Calculated properties

When InMe3 adsorbed on Ge(100)-(2×1), with one SH and one H on each dimer, and every SH on the same side of the row (coverage 0.78 per nm², reacted: split into InC2H7S (with SH from the surface, on S) and CH3 (on Ge), 1 In-C bond opened) is calculated with r²SCAN+rVV10 (remark: not checked against measurements; other products may be lower), the reactive chemisorption energy, gas-phase reference (negative = exothermic) is -1.31 eV. When the BCl3 + bare rutile GeO2(110) system (coverage 0.93 per nm², reacted: split into BCl2 (on O) and Cl (on Ge), 1 B-Cl bond opened) is calculated with HSE06-D3//r²SCAN+rVV10 (remark: not checked against measurements; depends on the slab's thickness; other products may be lower), the reactive chemisorption energy, gas-phase reference (negative = exothermic) is -2.09 eV. We ran RPBE-D3//r²SCAN+rVV10 on SiHMe3 adsorbed on Si0.5Ge0.5(100), with OH on each dimer's Si and H on its Ge, on alternate sides of the row (coverage 0.82 per nm², reacted: split into SiC3H10O (with OH from the surface, unbound) and H (on Si), 1 Si-H bond opened) (remark: not checked against measurements; one random arrangement of the alloy; other products may be lower) and found that its reactive chemisorption energy, gas-phase reference (negative = exothermic) is -0.69 eV. When Cl2 adsorbed on bare β-Si3N4(0001) (coverage 0.67 per nm², reacted: split into 2 × Cl (on Si), 1 Cl-Cl bond opened) is calculated with rev-vdW-DF2//r²SCAN+rVV10 (remark: not checked against measurements; the surface is metastable, as it has a lower form; other products may be lower), the reactive chemisorption energy, gas-phase reference (negative = exothermic) is -3.64 eV. When BCl3 adsorbed on hydroxylated tetragonal SrTiO3(001), SrO-terminated, with 3.3 OH bridging two Sr and 3.3 lattice OH per nm² (coverage 0.83 per nm², reacted: split into BCl2 (on O and Sr) and Cl (on Sr), 1 B-Cl bond opened) is calculated with RPBE-D3//r²SCAN+rVV10 (remark: not checked against measurements; the real surface's reconstruction is left out; the surface is metastable, as it has a lower form; other products may be lower), the reactive chemisorption energy, gas-phase reference (negative = exothermic) is -3.14 eV. We ran HSE06-D3//r²SCAN+rVV10 on clean GaN(10-10) with adsorbed HCOOH (coverage 1.01 per nm², reacted: split into CHO2 (on Ga) and H (on N), 1 O-H bond opened) (remark: not checked against measurements; other products may be lower) and found that its reactive chemisorption energy, gas-phase reference (negative = exothermic) is -3.24 eV. We ran rev-vdW-DF2//r²SCAN+rVV10 on HCOOH on hydroxylated monoclinic HfO2(001) with 7.6 bridging OH per nm² (coverage 0.95 per nm², reacted: split into CHO2 (on Hf) and H (on O), 1 O-H bond opened) (remark: not checked against measurements; other products may be lower) and found that its reactive chemisorption energy, gas-phase reference (negative = exothermic) is -1.42 eV. When NO on a Si(100)-(2×1) slab whose dimers each hold one NH2 and one H, with all NH2 on the same side of the row (coverage 0.85 per nm², reacted: its N on 2 Si, inserted into a surface bond, and in the surface 1 Si-Si bond opened) is calculated with RPBE-D3//r²SCAN+rVV10 (remark: not checked against measurements; other products may be lower), the reactive chemisorption energy, gas-phase reference (negative = exothermic) is -1.44 eV. When SiH2Cl2 adsorbed on AlN(0001) with OH on 3/4 of the top Al atoms and H2O on the remaining 1/4 (coverage 1.00 per nm², reacted: split into SiH2Cl (on O) and Cl (unbound), 1 Si-Cl bond opened) is calculated with rev-vdW-DF2//r²SCAN+rVV10 (remark: not checked against measurements; the slab has an unscreened polarization field; the surface is metastable, as it has a lower form; other products may be lower), the reactive chemisorption energy, gas-phase reference (negative = exothermic) is -1.20 eV. We ran vdW-DF2 on H2O2 adsorbed on bare Pd(111) (coverage 0.95 per nm², reacted: split into 2 × OH (on Pd), 1 O-O bond opened) (remark: the same calculation in r2SCAN+rVV10 missed its lab check; other products may be lower) and found that its reactive chemisorption energy, gas-phase reference (negative = exothermic) is -2.39 eV. We ran vdW-DF2 on trisilylamine adsorbed on clean Cu(100) (coverage 0.99 per nm², reacted: split into Si3NH8 (on Cu) and H (on Cu), 1 Si-H bond opened) (remark: the same calculation in r2SCAN+rVV10 missed its lab check; other products may be lower) and found that its reactive chemisorption energy, gas-phase reference (negative = exothermic) is -0.15 eV. When dicobalt hexacarbonyl tert-butylacetylene (CCTBA) on bare tantalum (110) (coverage 0.81 per nm², reacted: split into Co2C12H9O6 (on Ta) and H (on Ta), 1 C-H bond opened) is calculated with vdW-DF2 (remark: the same calculation in r2SCAN+rVV10 missed its lab check; other products may be lower), the reactive chemisorption energy, gas-phase reference (negative = exothermic) is -7.66 eV. When B2H6 adsorbate on a hydroxylated In2O3(111) surface (bixbyite structure) with a bridging OH coverage of 3.4 per nm² (coverage 0.56 per nm², reacted: split into 2 × BH2 (on O) and H2 (unbound), 4 B-H bonds opened and 1 H-H bond formed) is calculated with RPBE-D3//r²SCAN+rVV10 (remark: not checked against measurements; electrons probably enter the slab's conduction band, so it's sensitive to the cell and method; other products may be lower), the reactive chemisorption energy, gas-phase reference (negative = exothermic) is -1.16 eV. When the Si2H6 + bare rutile TiO2(110) system (coverage 0.87 per nm², reacted: split into 2 × SiH3 (on O), 1 Si-Si bond opened) is calculated with HSE06-D3//r²SCAN+rVV10 (remark: not checked against measurements; electrons probably enter the slab's conduction band, so it's sensitive to the cell and method; depends on the slab's thickness; other products may be lower), the reactive chemisorption energy, gas-phase reference (negative = exothermic) is -2.20 eV. We ran ωB97M-V//r²SCAN+rVV10 on HBr adsorbed on the unterminated zinc blende ZnS(110) surface (coverage 0.82 per nm², reacted: split into Br (on Zn) and H (on S), 1 Br-H bond opened) (remark: the same calculation in r2SCAN+rVV10 missed its lab check; other products may be lower) and found that its reactive chemisorption energy, gas-phase reference (negative = exothermic) is -0.51 eV.